First-principles data

[r2SCAN] monoclinic Zr4TiN (C2/c): formation energy = -0.7 eV per atom
[r2SCAN] orthorhombic Mn3Os2Si (Immm), no spin: density = 13.36 g/cm³, cohesive energy = 4.89 eV/atom, states at Fermi level = 1.161 per eV per atom
[a search for surface states (r2SCAN)] orthorhombic SrHPO4 (P212121) (remark: may differ on a face or cut of like energy): calculated part of the gap that surface states fill = 0.53 eV, calculated reach of filled surface states into the gap = 0.53 eV, calculated reach of empty surface states into the gap = 0.00 eV
[PET-MAD corrected by r2SCAN, by classical dynamics] orthorhombic Sr2SnO4 (Pbam), element: O, temperature: 1200, vacancies: 2 (remark: perhaps an upper limit): log10 of O's tracer diffusion coefficient (or its upper limit) at 1200 K with 2% of its sites empty, in dynamics under a potential corrected by DFT = -6.93 cm²/s
[the study of a defect in HSE06 (with r2SCAN's lattice and size correction)] tetragonal BaAu2O2 (I41/amd), oxygen vacancy defect (VO): defect's donor level by HSE06, below the conduction-band bottom = 2.48 eV, distance of the O vacancy's deepest level from a band edge, by HSE06 = 0.14 eV
[r2SCAN] triclinic KHg4InGa4Se6S6 (P1): volume = 26 Å³ per atom
[r2SCAN] monoclinic Na2ScRhSi4O12 (P2/c): bulk modulus = 121 GPa
[r2SCAN] tetragonal Cs2Ba4CuZn4Ge5Si24 (I-4), (001) facet: surface energy = 0.9 J/m²
[r2SCAN] Zr9Ta3Pd32Al14 (R3m), interstitial C: binding energy of one added C atom = 2.07 eV, volume that one added C atom takes up = -0.3 Å³, change of the cell's net moment with one C atom added = 0.00 μB
[r2SCAN] cubic LiZr3Zn2N (Fd-3m): density = 6.26 g/cm³, energy above competing phases = 51 meV/atom, cohesive energy = 4.50 eV/atom, states at Fermi level = 0.56 per eV per atom
[r2SCAN+rVV10] monoclinic Tl2Si2O7 (C2/m): shear modulus = 45 GPa, Young's modulus = 122 GPa
[r2SCAN with the RPA's correction] tetragonal ordered BeGe0.5Si0.5N2 (I-4), neutral beryllium vacancy defect (VBe): energy of a vacancy of Be with the RPA's correction = 7.77 eV
[r2SCAN+rVV10] orthorhombic MnTa3N4 (Cmcm): calculated band gap = 0.0 eV
[r2SCAN] orthorhombic ZrTi2Ru3 (Cmmm): volume = 15 Å³ per atom
[learned potential, on a structure that it relaxed and DFT didn't] tetragonal Nb3Ir5 (I4/mmm), (101) facet: adsorption energy of C by a learned potential, on a structure that it relaxed and DFT didn't = 1.50 eV, adsorption energy of O by a learned potential, on a structure that it relaxed and DFT didn't = -1.44 eV, adsorption energy of C less that of O by a learned potential, on a structure that it relaxed and DFT didn't = 2.93 eV
[r2SCAN] MgBeSi2C3 (P63/mmc): magnetic moment = 0.0 μB per atom